Task: estimate the HSE06-D3(BJ)//r2SCAN+rVV10 result for the reaction [C4H12NSi]* + Hf(NMe2)4 → NMe2* + [C4H12NSi]Hf(NMe2)3* (Hf(NMe2)4 = tetrakis(dimethylamido)hafnium) at a full inhibitor layer of (dimethylamino)trimethylsilane (bound by SiMe3(NMe2) → SiC4H12N* + CH3*; 0.9 per nm²) on Al2O3 (amorphous, bare surface) (1.11 nm² cell) (remark: not checked against measurements; one patch of a glass that a learned potential made).
Answer: ΔE, separated reactants → adsorbed products -0.99 eV